Computed values

intermetallic Fe3Co (space group C2/m) by DFT-r2SCAN → electronic density of states at the Fermi level N(EF) 0.34 per eV per atom
intermetallic LaIn2Ga2 (space group I4/mmm) by DFT-r2SCAN → electronic density of states at the Fermi level N(EF) 0.40 per eV per atom
Mg10Ag3Ga3 (space group P-62m) by DFT-r2SCAN → electronic density of states at the Fermi level N(EF) 0.24 per eV per atom
Sc2NiGa (space group Fm-3m) by DFT-r2SCAN → electronic density of states at the Fermi level N(EF) 0.57 per eV per atom
intermetallic Sc2Ni2Be (space group C2/c) by DFT-r2SCAN → electronic density of states at the Fermi level N(EF) 0.72 per eV per atom
Ca2Pd5Zn2Ga (space group P4/mbm) by DFT-r2SCAN → electronic density of states at the Fermi level N(EF) 0.30 per eV per atom
intermetallic ZrRhIrCu (space group Pmmm) by DFT-r2SCAN → electronic density of states at the Fermi level N(EF) 0.83 per eV per atom
intermetallic VPd3Cu2 (space group P4/mmm) by DFT-r2SCAN → electronic density of states at the Fermi level N(EF) 0.65 per eV per atom
intermetallic Fe4Rh4Pd5 (space group I4/m) by DFT-r2SCAN → electronic density of states at the Fermi level N(EF) 0.67 per eV per atom
intermetallic Ca6ZnGa (space group I4/mmm) by DFT-r2SCAN → electronic density of states at the Fermi level N(EF) 0.66 per eV per atom
copper cobalt chromium selenide (CuCo2Cr6Se12) (space group C2/m) by DFT-r2SCAN → electronic density of states at the Fermi level N(EF) 0.23 per eV per atom
niobium vanadium copper germanide (NbVCu2Ge4) (space group P4mm) by DFT-r2SCAN → electronic density of states at the Fermi level N(EF) 0.23 per eV per atom